Computed values

Within scalar-relativistic r2SCAN, a free pair of neutral fluorine and cadmium atoms (most stable electronic state found, E = 0 for the dissociated atoms) (remark: not checked against measurements) is found to have a pair interaction energy at an interatomic distance of 1.8 Å of -2.385 eV.

intralayer Co interstitial in free-standing monolayer 1T-PtSe2 was studied in r2SCAN+rVV10 (remark: depends on the cell's size; not checked against measurements), where its E_f (q = 0) vs. hcp Co equals 1.82 eV.

the reaction CO2* → CO* + O* on Mo(110) precovered with 6.2 O per nm² (1.12 nm² cell) was studied in RPBE//rev-vdW-DF2 (remark: the layer rearranges into a higher form than its reference, and a lower one may exist), where its forward barrier E_a,fwd, referenced to the adsorbed reactant equals 0.29 eV, its reverse activation energy relative to the separately adsorbed products equals 1.88 eV and its ΔE_a,app (covered − clean), with gas-phase reference states equals 0.74 eV.

Within r2SCAN, Ti at the coincidence interface of Ru(0001) with Ti-terminated TiN(111) (1 solute per 1.01 nm², 16:13 surface unit cell match, twist angle 13.9°, TiN strain 0.3% and 0.3%) (remark: this method missed its lab check; an idealized interface, with no sites tried inside the TiN; the conductor would break within itself first) is found to have a Rice-Wang strengthening energy per solute atom (positive = strengthening, negative = embrittling), solute remaining on the TiN surface of 1.80 eV and a change in ideal work of separation per unit area on solute segregation, solute remaining on the TiN surface of 0.28 J/m^2.

the surface reaction CH3C(C)C_ads → CH3CC_ads + C_ads over Rh(111) was studied in harmonic transition-state theory on RPBE//rev-vdW-DF2, where its log10 of the forward rate constant in s⁻¹ at 200 °C equals 2.4, its log10 of the forward rate constant in s⁻¹ at 300 °C equals 4.4, its log10 of the forward rate constant in s⁻¹ at 400 °C equals 5.8 and its common logarithm of the rate constant of the back reaction in s⁻¹ per site, at 300 °C and unit coverages equals 4.6.

an extra Re atom in amorphous Ru50Ta50 (relaxed from the largest voids, mean over sites) was studied in PBEsol on r2SCAN geometries (remark: not checked against measurements; a learned potential made the glass), where its solution energy relative to bulk Re equals 0.38 eV and its formation energy of the saddle-point configuration of the lowest-barrier hop, with μ_Re = E(bulk Re) equals 1.86 eV.

V_Ge-V_O in rutile GeO2 (ground-state structure at each charge state q) was studied in HSE06 (remark: not checked against measurements), where its trap level E_t − E_v (-/2-) equals 1.56 eV, its d(E_T − E_V)/dp, -1/-2 level equals 7 meV/GPa and its pressure coefficient of the energy separation from the (-1/-2) level up to the CBM equals 46 meV/GPa.

The reaction Ga(CH3)3(g) → Ga(CH3)2* + CH3* (dissociative adsorption; Ga(CH3)2 goes to the P atom and CH3 to the Ga atom) at two bonded surface atoms (bare Ga and bare P) on clean (110) surface of GaP (cell area 1.25 nm²) was studied in RPBE//r2SCAN+rVV10 (remark: not checked against measurements), where its reactant adsorption energy (negative if bound) equals 0.15 eV and its E_rxn of the product vs. separated reactants equals -0.38 eV.